crystal; symmetry; system; functional; average local moment magnitude [μB]; largest local magnetic moment magnitude [μB]
hexagonal cobalt (Co); No. 194; Si randomly substituted for Co, 3.1 per 100 lattice sites, begun with parallel moments; PBEsol; 1.46; 1.58